First-principles data

Crystal; Space group; System; Theory; Result; lab value
Na₂CaCl₄ (sodium calcium chloride); Imma; -; r2SCAN meta-GGA; "density 1.98 g/cc; energy above the lowest-energy combination of other phases 19 meV per atom; cohesion energy 3.70 eV atom⁻¹"; -
Lu₂AgAuO₄ (lutetium silver gold oxide); P2/m; spin-paired calculation; r2SCAN+rVV10; "density 9.68 g/cc; cohesion energy 5.92 eV atom⁻¹"; -
Rh₂Be₃ intermetallic; I4/mmm; -; r2SCAN meta-GGA; "density 7.65 g/cc; energy above the lowest-energy combination of other phases 38 meV per atom; cohesion energy 5.05 eV atom⁻¹; density of states at the Fermi level 0.26 per eV per atom"; -
Ba₂CaMoO₆ (barium calcium molybdenum oxide); Fm3̄m; -; r2SCAN meta-GGA; "density 5.70 g/cc; energy above the lowest-energy combination of other phases -46 meV per atom; cohesion energy 5.83 eV atom⁻¹"; -
Ta₃Fe₅B₂ (tantalum iron boride); P4/mbm; spin-paired calculation; DFT (PBE); "density 12.25 g/cc; cohesion energy 6.60 eV atom⁻¹; density of states at the Fermi level 0.47 per eV per atom"; -
Si; Cmmm; no spin; r2SCAN meta-GGA; "density 2.26 g/cc; cohesion energy 4.60 eV atom⁻¹"; "Si (Fd-3m): cohesive energy = 4.63 eV per atom (experimental); Si (diamond, Fd-3m): density = 2.329 g/cm³ (300 K)"
Lu₂Cr₄Al₃C₃ (lutetium chromium aluminum carbide); C2/m; -; r2SCAN meta-GGA; "density 7.07 g/cc; cohesion energy 5.06 eV atom⁻¹; density of states at the Fermi level 0.35 per eV per atom"; -
BaMnSb₂ (barium manganese antimonide); Imm2; -; r2SCAN+rVV10; "density 5.92 g/cc; energy above the lowest-energy combination of other phases -22 meV per atom; cohesion energy 3.64 eV atom⁻¹"; -
Ba2FeTaO6; Fm-3m; -; r2SCAN meta-GGA; "density 7.55 g/cc; energy above the lowest-energy combination of other phases -32 meV per atom; cohesion energy 6.30 eV atom⁻¹"; -
Rb2CuMoCl6; P-6m2; -; r2SCAN+rVV10; "density 3.69 g/cc; energy above the lowest-energy combination of other phases 48 meV per atom; cohesion energy 3.54 eV atom⁻¹"; -
MnFe₂Co₃ intermetallic; P6̄2m; -; r2SCAN meta-GGA; "density 8.29 g/cc; energy above the lowest-energy combination of other phases 366 meV per atom; cohesion energy 4.32 eV atom⁻¹; density of states at the Fermi level 0.73 per eV per atom"; -
MgBaPH; P4/nmm; -; r2SCAN meta-GGA; "density 3.63 g/cc; energy above the lowest-energy combination of other phases -26 meV per atom; cohesion energy 3.34 eV atom⁻¹"; -
LuScCuGa intermetallic; P4/nmm; -; DFT (PBEsol); "density 7.94 g/cc; density of states at the Fermi level 0.64 per eV per atom"; -
Ta₉H₇ (tantalum hydride); Imm2; -; r2SCAN meta-GGA; "density 15.13 g/cc; cohesion energy 5.70 eV atom⁻¹; density of states at the Fermi level 0.21 per eV per atom"; -
BaV₆O₁₂ (barium vanadium oxide); I4/m; -; r2SCAN+U; "density 4.79 g/cc; energy above the lowest-energy combination of other phases 5 meV per atom"; -
BaZnBiSb (barium zinc bismuth antimonide); Cmcm; spin-paired calculation; r2SCAN meta-GGA; "density 7.02 g/cc; cohesion energy 2.80 eV atom⁻¹; density of states at the Fermi level 0.10 per eV per atom"; -